When a sheet of HfSTe is calculated with WC, the calculated energy separation between the highest filled and lowest empty states is 0.000 eV. We ran LDA on the (100) facet of Ti<sub>2</sub>Pt<sub>2</sub>Pd (P4/mbm, #127) (film thickness 14.6 Å) and found that its density of states within about 0.2 eV of the Fermi energy is 0.948 states/eV per atom.